Calculated properties

Formula & System & Functional & Maximum bond angle θ(F-Ge-H) [°] \\
\hline
gaseous GeHF3⁻ & doublet, anion of: trifluorogermane & ωB97X-D3(BJ) & 104 \\